Computed values

monoclinic TaNb₆Ru₇ (space group C2/m, #12), (100) facet, 9.2 Å thin film | DFT-PBEsol | density of states N(E) averaged over approximately EF ± 0.2 eV: 0.864 states/eV per atom
tetragonal ScPt₂In (space group P4/mmm, #123), (110) facet, 17.0 Å thin film | SCAN+rVV10 | density of states N(E) averaged over approximately EF ± 0.2 eV: 0.371 states/eV per atom
ZrIr4Sn6, (001) film, about 10 Å thick (on the ordered crystal's own axes) | OFR2 | density of states N(E) averaged over approximately EF ± 0.2 eV: 0.489 states/eV per atom
AuCu₂In₄, film, in (100) orientation,, film thickness ~11 Å, plane indexed on the ordered lattice, Cd replacing the outermost In atoms | optB88-vdW | density of states N(E) averaged over approximately EF ± 0.2 eV: 0.418 states/eV per atom